Simulation summary

## Zr2TaSe2S3Te (space group Cm, monoclinic)
HSE06+D3(BJ) results
density of states within about 0.4 eV of the Fermi level: 0.288 states/eV per atom
energy of mixing from Zr2TaSe5Te and Zr2TaS5Te in the Cm structure: -6.094 meV/atom

## Nb6CP2 (space group C2/m, monoclinic)
GGA-PBEsol results
density of states within about 0.4 eV of the Fermi level: 0.462 states/eV per atom

## YRh4Ga2Al (space group R-3m, rhombohedral), neutral Rh vacancy (VRh) (14-fold site), 32 atoms per supercell
SOGGA results
density of states within about 0.4 eV of the Fermi level: 0.355 states/eV per atom

## VCuGa2 (space group P4/mmm), neutral V-on-Cu antisite, 32-atom cell
r²SCAN results
density of states within about 0.4 eV of the Fermi level: 0.392 states/eV per atom

## Sn5Ge2Si3 (space group Imm2, orthorhombic), neutral Ge vacancy (VGe) (site 2 of 2), 30 atoms per supercell
HISS results
density of states within about 0.4 eV of the Fermi level: 0.161 states/eV per atom

## YRh2GaSi (space group P4/nmm, tetragonal), Zr incorporated on the Y sublattice (ZrY), 1 of 8 replaced
r2SCAN+SOC results
density of states within about 0.4 eV of the Fermi level: 0.461 states/eV per atom

## Y2PtPd3In2 (space group P3m1, trigonal), Pb incorporated on the In sublattice (PbIn) (next to 6 Pd), 1 of 8 replaced
N12 results
density of states within about 0.4 eV of the Fermi level: 0.563 states/eV per atom

## PdAu2Cu4Sn5 (space group P3m1, trigonal), Ni incorporated on the Cu sublattice (NiCu) (site 1 of 4), 1 of 12 replaced
GGA-PBEsol results
density of states within about 0.4 eV of the Fermi level: 0.415 states/eV per atom

## Zn2In2GaGe (space group P1, triclinic)
r²SCAN results
density of states within about 0.4 eV of the Fermi level: 0.330 states/eV per atom

## NbW2Cu2Al4 (space group C2/m)
LDA results
density of states within about 0.4 eV of the Fermi level: 0.684 states/eV per atom

## Pd2AsTe (space group P21/c)
HSE results
density of states within about 0.4 eV of the Fermi level: 0.379 states/eV per atom

## Ru9Ir (space group P-6m2, hexagonal), Au incorporated on the Ru sublattice (AuRu) (site 3 of 5), Au doping level: 11.1%
r²SCAN results
remark: doubtful: the average over energy may be far from the value at the Fermi level itself, and can even change the other way
density of states within about 0.4 eV of the Fermi level: 0.820 states/eV per atom